Simulation summary

formula  case  method  remark  EB(Ru 3d5/2) (EF = 0, calibrated to one experimental line) [eV]  Ru 3d5/2 binding energy shift relative to the substrate peak [eV]
Ru(0001)-(1×1)-H with H in all fcc hollows  surface Ru atom (bonded to 2 H and 9 Ru, and to Hf of the adsorbate; level with the adsorbate-free surface's top heavy atom; one of 2 alike) beside intact adsorbed Hf(NMe2)4, coverage 0.99 per nm²  PBEsol ΔSCF on r²SCAN+rVV10 geometries  its lab check passed, but had no case like this; partly dissociated, with a bond stretched by over 18%; a bond of the surface opens  279.69  -0.31